First-principles data

r²SCAN with HSE06 band edges gives Na on Ca's site in CaSeO4 (space group I41/a) a PL band width W(300 K) for electron capture by the 0 state of 0.75 eV.
HSE06 hybrid DFT predicts that Pd_i in GaN (remark: further charges may be stable) has a PL band width W(300 K) for electron capture by the +1 state of 0.59 eV.
HSE06 hybrid DFT gives Mo_Ba in tetragonal BaTiO3 (remark: By its imaginary polar vibration the perfect crystal would distort at 0 K, and these numbers are for the undistorted form) an emission bandwidth at 300 K for hole capture by a center of charge +3 of 0.63 eV.
r²SCAN+rVV10 with HSE06 band edges gives Ca_Dy in Na3DyCl6 (space group P21/c) (remark: further charges may be stable) a PL band width W(300 K) for electron capture by the 0 state of 0.80 eV.
r²SCAN with HSE06 band edges gives Hf_i in Lu4Hf3O12 (space group P-1) an emission bandwidth at 300 K for hole capture by a center of charge +3 of 0.62 eV.
r²SCAN with HSE06 band edges predicts that Cr_Ni in La2MgNiO6 (space group R-3) (remark: Its formation energy is below zero at every Fermi level, so either the crystal takes up this defect in bulk, or a competing phase that would limit it isn't listed) has an emission bandwidth at 300 K for hole capture by a center of charge 0 of 0.51 eV.
r²SCAN+rVV10 with HSE06 band edges gives Te_W in Bi2WO4(TeO3)2 (space group C2/c) a PL band width W(300 K) for electron capture by the +1 state of 0.64 eV.
r²SCAN with HSE06 band edges predicts that Sn_Bi in triclinic BiNbO4 (2i position, fractional coordinates 0.22, 0.17, 0.13) has an emission bandwidth at 300 K for hole capture by a center of charge -1 of 0.59 eV.